InNaSe2 (R-3m, #166) was studied in HSE, where its calculated band gap equals 1.89 eV. Within LAK, Hg4SrAs2 (R-3m) is found to have a calculated band gap of 0.00 eV.